Crystal & Space group & Case & Functional & Remark & Result \\
\hline
CH3OH* → CH3O* + H* on Mo(321) already carrying 7.2 × 10¹⁴ Cl adatoms/cm² & - & slab cell with a surface area of 1.11 nm² & harmonic transition-state theory on rev-vdW-DF2 & this method missed its lab check on clean surfaces' barriers & decadic logarithm of the forward rate coefficient in s⁻¹ at 200 °C 11.7; decadic logarithm of the forward rate coefficient in s⁻¹ at 300 °C 11.9; decadic logarithm of the forward rate coefficient in s⁻¹ at 400 °C 12.1; log10 of the reverse rate constant in s⁻¹ at 300 °C, per site at unit coverages 0.5 \\
beta-Si3N4 & No. 176 & pair made of a silicon-on-nitrogen antisite defect and carbon on the nitrogen site, q = +1, S = 1/2, 3-fold and 3-fold coordinated N sites with mean Si–N distances of 1.73 and 1.73 Å, approximate C1 symmetry & DD-PBE0 on HSE06 geometries & this charge is never the stable one & total carbon spin population 0.00 electrons; total nitrogen spin population 0.39 electrons; total silicon spin population 0.60 electrons \\
m-HfO2 & - & pair made of tungsten on the hafnium site and silicon on the hafnium site, charge +1, spin 1/2, about C1 symmetry, nucleus: Hf with 7 O at 2.04 to 2.25 Å, 3.42 Å from the atom with the most spin & HSE06 & hardly checked against measurements for such a metal; the isotropic part lacks core polarization & ¹⁷⁷Hf principal hyperfine coupling constant (smallest in magnitude) 13.0 MHz; ¹⁷⁷Hf principal hyperfine coupling constant (middle by magnitude) 13.5 MHz; ¹⁷⁷Hf A-tensor eigenvalue of largest magnitude 14.6 MHz \\
cubic TaC & No. 225 & freestanding nanowire (growth direction [100], diameter 0.62 nm), 12 atoms per unit cell, composition Ta6C6 & r²SCAN & this method missed its lab check on elements' work functions & Φ 3.30 eV \\
VC & Fm-3m & F trapped at a vacancy of V, F next to 5 V and 10 C, host C displaced off the lattice sites, including the vacancy's formation, F taken from F2 gas, removed V referred to the pure element & r2SCAN+rVV10 on rescaled r2SCAN geometries & not checked against measurements; run without spin, though r2SCAN would give the crystal moments & dissolution energy neglecting zero-point vibrations 1.01 eV; ΔE_sol (with r2SCAN ZPE correction) 1.03 eV \\
amorphous SiO2 bearing 2.1 O-bound trimethylsilyl (TMS) groups and 2.1 OH per square nanometer & - & band of the antisymmetric Si-O stretch of OH bonded to Si (one mode per cell), 1.5 nm² per periodic cell & r2SCAN+rVV10 & one small patch, and a learned potential made the glass & mean length of the bonds involved in the stretch 1.601 Å; axial component of the bond's Cartesian interatomic force constant 30.4 eV/Å²; fraction of the band's vibrational character from the assigned motion 76 % \\
a shorted capacitor of polar (Pca21) Hf0.5Zr0.5O2 (001) between W(110) electrodes & - & 10 cation planes thick, ordered alloy, bcc W strained to fit the film, abrupt single-domain model, polarization counted from cubic fluorite & RPBE on r2SCAN+rVV10 geometries & the same calculation in r2SCAN+rVV10 missed its lab check; includes any change in the interface's bonding & change in electron barrier height on polarisation reversal (pointing away from the electrode minus towards it) -0.46 eV \\
Al2O3/Al0.25Ga0.75N(0001) & - & Ga atom (bonded to 3 N at 1.87 to 1.89 Å and 1 H at 1.91 Å; bonded to the added H; 3.5 Å into the Al0.25Ga0.75N from the interface at the N face (000-1) of Al0.25Ga0.75N) at interstitial H (charge +1; 5.4 Å into the Al0.25Ga0.75N from the interface at the N face (000-1) of Al0.25Ga0.75N) in a stack & HSE06 ΔSCF & atoms' shifts narrowly missed their lab check; one small model of the interface; the glass has partly ordered & Ga 2p core-level shift relative to the mean binding energy inside defect-free Al0.25Ga0.75N 1.41 eV \\
4H-SiC & - & pair made of a carbon vacancy defect and scandium on the silicon site, hexagonal C site plus cubic (k) Si site, M(q = -1) = 0 μ_B, M(q = -2) = 1 μ_B & HSE06 & the spin is unsure & ΔQ (-1/-2) 1.33 amu^½ Å; max. atomic displacement, -1/-2 0.12 Å \\
Ga2O3 in the amorphous phase & - & O atom (bonded to 3 Ga; 2.82 Å from the defect) at an O vacancy holding one H (charge +1; as H on metal; the missing O was bonded to 3 Ga; nearest metals Ga at 1.8 Å, Ga at 2.1 Å, Ga at 2.4 Å, Ga at 3.2 Å and Ga at 3.5 Å) & LAK on r2SCAN geometries & such values missed their lab check; a learned potential made the glass & nuclear quadrupole coupling constant C_Q of ¹⁷O 6.19 MHz \\
silicon-rich hydrogenated amorphous silicon nitride (SiN:H) with 13% H (modelled as Si52N56H16) & - & reaction Si-N + HBr → Si-Br + H-N of one molecule with one Si-N bond, at one 1.78 Å bond picked for a low transition state, with the attacked Si bonded to 3 N and 1 Si, and the leaving N to 3 Si at angles of 103° and 113° to the bond & PBE0-D3(BJ) on r2SCAN+rVV10 geometries & the glass is a bond-switching model & calculated electronic gap of the cell at k = 0 before the gas molecule enters 3.99 eV; calculated reactant-state energy gap of the cell at the Gamma point (molecule alongside) 3.95 eV \\
wurtzite ZnO & No. 186 & pair made of a lithium interstitial and sodium on the zinc site, charge 0, atom: Li with 3 O at 1.87 to 1.94 Å, 1 Na at 2.41 Å and 5 Zn at 2.43 to 2.52 Å, part of the defect & r²SCAN & - & ground-state partial charge on lithium from Bader analysis 0.83 e \\
reaction Cu(dmap)2* → Cu(CH3N(CH2)CH2CH(CH3)O)(dmap)* + H* on Al/Cu-terminated θ-CuAl2(101) & - & dmap: 1-dimethylamino-2-propoxide & harmonic transition-state theory on rev-vdW-DF2 & this method missed its lab check on barriers; it probably has a faster way to split & log10 of the reaction probability per incident gas molecule at 300 °C 0.0 \\
diamond cubic Si & - & pair made of a substitutional zinc atom and a substitutional gallium atom, μ_tot(q = 0) = 1 μB, μ_tot(q = -1) = 0 μB & HSE06 & - & ΔQ (0/-1) 1.05 amu^½ Å; max. atomic displacement, 0/-1 0.07 Å \\
clean (110) face of SnO2 in the tetragonal rutile structure & - & etch step CF4(g) → CF3 (on 1 O) + F (on 1 Sn) (CF4 breaking its C-F bond), A_cell = 1.29 nm² & r2SCAN+rVV10 & sensitive to the slab's thickness & scissile F–C bond length in the transition structure 2.22 Å; lower bound on the imaginary frequency of the transition state 220 cm^-1 \\
amorphous In-Ga oxide (In:Ga = 1:5) & - & In atom (neighbours O at 2.12, 2.15, 2.16, 2.20, 2.22 and 2.26 Å; nearest metal Ga at 3.09 Å; 4.85 Å from the defect) at an O vacancy holding one H (charge 0; as H on metal; the missing O was bonded to 1 In and 2 Ga; nearest metals Ga at 1.9 Å, In at 2.2 Å, Ga at 2.3 Å, Ga at 3.1 Å and Ga at 3.5 Å) & r²SCAN & not checked against measurements; a learned potential made the glass; this method's Ga and In couplings were 30 to 70% too small in two measured radicals; the isotropic part lacks core polarization; this form is never the stable one in HSE06 & isotropic hyperfine parameter a for In-115 95.3 MHz; smallest-magnitude eigenvalue of the In-115 hyperfine matrix 92.9 MHz; intermediate-magnitude principal value of the ¹¹⁵In hyperfine tensor 93.2 MHz; largest-magnitude principal value of the ¹¹⁵In hyperfine tensor 99.9 MHz \\
an interstitial O2 molecule in amorphous In-Zn oxide (In:Zn = 1:5) & - & mean over sites beside voids, Fermi level at the conduction band minimum, against O2 gas & HISS & a learned potential made the glass; not checked against measurements, and a related check on crystals missed; without dispersion & E^f (q = 0) 1.61 eV \\
gaseous SnCl2(C2H4) & - & name: dichloro(ethylene)tin & binary-encounter-Bethe (BEB) theory on G0W0 levels//ωB97X-D3(BJ) & not checked against measurements & total electron impact ionisation cross-section at 10 eV 0.0860 Å²; total electron impact ionisation cross-section at 12 eV 0.862 Å²; total electron impact ionisation cross-section at 15 eV 3.40 Å²; total electron impact ionisation cross-section at 20 eV 7.54 Å²; total electron impact ionisation cross-section at 30 eV 12.9 Å²; total electron impact ionisation cross-section at 50 eV 16.6 Å² \\
monoclinic ZrO2 & P21/c & Ga on Zr's site, charge 0, spin 1/2, about C1 symmetry, nucleus: Zr with 7 O at 2.05 to 2.29 Å, 2.29 Å from the atom with the most spin & PBEsol on HSE06 geometries & a lower, rearranged state exists; the isotropic part is numerically unsure by about 3 MHz; the isotropic part lacks core polarization & isotropic hyperfine parameter a for zirconium-91 7.49 MHz \\
an O vacancy with added NH near the interface of amorphous La2O3 on amorphous SiO2 & - & 1.8 Å into the amorphous La2O3 from interface 1 & HSE06 & one site in one model; the passivant doesn't stay bonded at the defect & net spin magnetic moment in charge state +3 1 μ_B; Hirshfeld spin population of the most spin-polarized atom, N, charge state +3 0.57 μ_B \\
cubic Al8SbAs7 & No. 216 & zirconium on the aluminum site, ordered alloy, 16e site, CN = 4 (As), mean bond 2.48 Å & DD-RSH-CAM & a further charge may be stable; this method missed its lab check & most positive stable charge state 1 e; lower limit of the stable charge states 0.00 e \\
a shorted capacitor of polar (Pca21) Hf0.5Zr0.5O2 (111) between Pt(111) electrodes & - & 6 cation planes thick, ordered alloy, fcc Pt strained to fit the film, abrupt single-domain model, polarization counted from cubic fluorite, with La in place of all the outermost cations and 1/2 O removed for each outermost cation at its top interface, polarized toward the top interface & LDA on r2SCAN+rVV10 geometries & not checked against measurements; an electrode reconstructed & through-thickness electric field in the film (positive along P, negative against it) 3.3 MV/cm \\
the reaction SiH4* + F* → SiH3* + HF* on Ru(0001) precovered with 11.8 F per nm² & - & 1.02 nm² cell & harmonic transition-state theory on rev-vdW-DF2 & this method missed its lab check on clean surfaces' barriers; the barrier may be too high, as the path starts above the reactants' lowest state; only an estimate, as no saddle converged & base-10 logarithm of the per-site forward rate constant in s⁻¹ at 200 °C and unit coverages -3.1; base-10 logarithm of the per-site forward rate constant in s⁻¹ at 300 °C and unit coverages -0.3; base-10 logarithm of the per-site forward rate constant in s⁻¹ at 400 °C and unit coverages 1.8 \\
cubic InAl3As4 & No. 215 & titanium on the aluminum site, alloy with ordered site occupancies & DD-RSH-CAM & less sure for a partly filled d or f shell; this method missed its lab check & (0/+) donor level above the valence band 0.31 eV; (0/+) donor level below the conduction band 1.94 eV; (-/0) acceptor level above the valence band 1.55 eV; (-/0) acceptor level below the conduction band 0.71 eV \\